First-principles data

Calculations on the (001) surface of VCoNiRh [Pmmm] (ending in CoNi over VRh) with r2SCAN yield a work function of 4.34 eV.
With r2SCAN, we obtain for a (101) slab of tetragonal calcium cobalt nickel silicide (CaCoNiSi₂) [I4̄m2] (outermost layer a half-occupied layer of Ca, subsurface Ni) a work function of 2.76 eV.
With r2SCAN, we obtain for a (101̄0) slab of hexagonal tin tantalum niobium sulfide (Sn₂TaNbS₄) [P6̄m2] (outermost layer Ta, subsurface Sn₂S₄) a work function of 4.23 eV.
With r2SCAN, we obtain for a (110) slab of orthorhombic Th₃Tl₅ intermetallic [Cmcm] (outermost layer a half-occupied layer of Tl, subsurface Th) a work function of 3.76 eV.
Calculations on the (100) surface of Ca2SnGe2 [P4/mbm] (ending in Ca over Ge) with r2SCAN yield a work function of 3.04 eV.
Calculations on a (101̄1) slab of rhombohedral scandium iridium silicide (ScIr₃Si₇) [R3̄c] (outermost layer Si, subsurface Si, IrSi and Si) with r2SCAN yield a work function of 4.63 eV.
With r2SCAN, we obtain for a (100) slab of cubic ErAu intermetallic [Pm3̄m] (outermost layer Er, subsurface Au) a work function of 3.48 eV.
With r2SCAN, we obtain for a (110) slab of orthorhombic ruthenium germanide (Ru₂Ge₃) [Pbcn] (outermost layer Ge, subsurface Ge and 2 Ru) a work function of 4.57 eV.